First-principles data

crystal	symmetry	case	functional	remark	density of states within about 0.4 eV of the Fermi energy [states/eV per atom]
SrMgIrO6	P312	neutral interstitial Mg, 27-atom cell	HSE06 hybrid DFT	doubtful: the run may have ended in a false, metastable or unconverged electronic or spin state	0.228